Compound	Case	Method	Remark	Result
α-cristobalite SiO2(101) surface with a single-silanol density of 4.9 nm⁻²	reaction O-H* + VCp2 → O-V(C5H5)* + CpH (first ligand exchange), 1.63 nm² cell	transition-state theory on r²SCAN+rVV10	this method missed its lab check on barriers; a second program differs on some of this step's energies; the products lie above the transition state	log10 of the surface reaction rate constant in s⁻¹, starting from the adsorbed state, at 100 °C -0.4; log10 of the surface reaction rate constant in s⁻¹, starting from the adsorbed state, at 200 °C 2.4; log10 of the surface reaction rate constant in s⁻¹, starting from the adsorbed state, at 300 °C 4.1; log10 of the surface reaction rate constant in s⁻¹, starting from the adsorbed state, at 400 °C 5.4
Ru(10-10) with a terrace F density of 1.1 per nm²	etch step *RuO3 + *F → RuO3F(g) (the Ru is an adatom, and takes F from the terrace), 0.92 nm² cell	transition-state theory on rev-vdW-DF2//r²SCAN+rVV10	not checked against measurements; its electronic state is in doubt; r2SCAN+rVV10's magnetism here may be an artefact; the products lie above the transition state	log10(k/s⁻¹) from the start of the reaction path at 25 °C 7.7; log10(k/s⁻¹) from the start of the reaction path at 250 °C 9.8; log10(k/s⁻¹) from the start of the reaction path at 600 °C 11.0
otherwise adsorbate-free GaN(10-10) slab with an applied in-plane strain of −1.5%	reaction CH3* + H* → CH4(g) (recombinative desorption) at two bonded surface atoms (Ga-CH3 and N-H), 1.28 nm² cell	transition-state theory on rev-vdW-DF2//r²SCAN+rVV10	r2SCAN+rVV10 missed its lab check on barriers	log k (base 10, s⁻¹), 700 °C 1.6; log k (base 10, s⁻¹), 900 °C 3.6; log k (base 10, s⁻¹), 1100 °C 5.0
otherwise clean InP(110) surface	reaction C2H5* + H* → C2H6(g) (recombinative desorption) at two top atoms that face each other across a trough (In-C2H5 and P-H), 1.47 nm² cell	transition-state theory on r²SCAN+rVV10	this method missed its lab check on barriers	log k (base 10, s⁻¹), 400 °C 5.7; log k (base 10, s⁻¹), 550 °C 7.0; log k (base 10, s⁻¹), 700 °C 7.9